Computed values

1. (010) CoAsS surface [Pmn2_1, #31], 18.1 Å film: HSE06 (remark: doubtful: it includes the strain energy of another functional's geometry) γ_surf 2.1 J m⁻²
2. MgAgLa4HgSn [Pmmm, #47]: r²SCAN atomic volume 30 Å³ per atom
3. HfNbAg2Ge4 [Imma, #74]: r²SCAN density of electronic states g(E) within roughly 0.4 eV on either side of the Fermi level 0.230 states/eV per atom, E_mix (ref. HfAgGe2 and NbAgGe2, both P4/nmm) -6.434 meV/atom
4. In3AlAs4 [Amm2]: MS-PBEl calculated E_gap 0.3 eV
5. TaNbMnB4 [Imm2, #44], point defect Zr_Ta, 1 in 5: HSE06 density of electronic states g(E) within roughly 0.4 eV on either side of the Fermi level 0.174 states/eV per atom, spin polarization ratio near the Fermi energy -1.91 %, cell spin magnetic moment 13.76 μ_B, max. atomic spin moment m_s 3.179 μ_B
6. Cs5H4Br [C2/m], neutral H vacancy (site 2 of 2), 30-atom cell, from the pure elements: PBEsol+D3(BJ) (remark: doubtful: it includes the strain energy of another functional's geometry) formation enthalpy 1.4 eV
7. Sr2Pd4As3 [C2, #5], point defect Vac_As⁰ (4-fold site), 36-atom cell: HSEsol density of electronic states g(E) within roughly 0.4 eV on either side of the Fermi level 0.301 states/eV per atom
8. YSn2 [Fddd]: HSE06 density of electronic states g(E) within roughly 0.4 eV on either side of the Fermi level 0.406 states/eV per atom
9. (001) scheelite-type CaMoO4 surface, 8.5 Å film: WC electron affinity 4.0 eV
10. (100) MgZr2Sn surface [I4/mmm, #139], 6.5 Å film: WC density of electronic states g(E) within roughly 0.2 eV on either side of the Fermi level 0.964 states/eV per atom
11. Ta15Nb [Cmmm], Mo substituting for Ta (site 2 of 7), 1 in 45: optB88-vdW (remark: doubtful: it includes the strain energy of another functional's geometry) substitutional energy -0.4 eV
12. CoCu7 [P2/m, #10]: r²SCAN+rVV10 density of electronic states g(E) within roughly 0.4 eV on either side of the Fermi level 0.405 states/eV per atom, spin polarization ratio near the Fermi energy -30.56 %, max. atomic spin moment m_s 1.851 μ_B
13. Mg2Ge2SbAs2P [C2]: mTASK hole eff. mass (directional harmonic avg.) 0.267 m0
14. FeCo3Al2 [P4/mmm], neutral Fe vacancy, 24-atom cell, from the pure elements: vdW-DF2 (remark: doubtful: it includes the strain energy of another functional's geometry) formation enthalpy 1.1 eV
15. (110) Y5RuIr4 surface [P4/mmm, #123], 4.8 Å film: PBEsol calculated E_gap 0.0 eV
16. ordered Zr0.5Ti0.5Te2 [C2/m, #12], atomically thin sheet, 1 layer: r²SCAN+D3(BJ) (remark: doubtful) density of electronic states g(E) within roughly 0.2 eV on either side of the Fermi level 0.281 states/eV per atom
17. D019 TiCo3 [P63/mmc], (0001) surface, 8.2 Å film: MACE-MPA-0 (machine-learned potential) γ_surf 2.0 J m⁻²
18. (010) MgCdZnTe3 surface [Imm2, #44], 6.7 Å film: r²SCAN valence band maximum below the vacuum level 5.6 eV
19. ordered Hf0.5Ti0.5Se2 [P2/m, #10], point defect Ta_Ti, 1 in 4: rVV10 density of electronic states g(E) within roughly 0.4 eV on either side of the Fermi level 0.382 states/eV per atom
20. YBiO4 [I4_1/amd, #141]: TASK (remark: doubtful) hole eff. mass (directional harmonic avg.) 0.989 m0
21. Sr3CaZn2 [P4/mmm]: r²SCAN calculated E_gap 0.0 eV
22. IrPtGe4 [I4_1/amd, #141]: PBEsol stiffness matrix element C33 172.3 GPa, stiffness matrix element C44 30.85 GPa, isotropic Poisson ratio (VRH) 0.421, longitudinal wave velocity of the polycrystalline aggregate 4.086 km/s, polycrystalline shear wave velocity 1.508 km/s, Debye temperature (elastic) 196.4 K
23. (110) ordered AlP0.5As0.5 surface [I-42d, #122], 5.9 Å film: PBEsol electron affinity 5.2 eV
24. Ni7Zn3 [C2/m, #12]: SevenNet-0 (machine-learned potential) atomic volume 11 Å³ per atom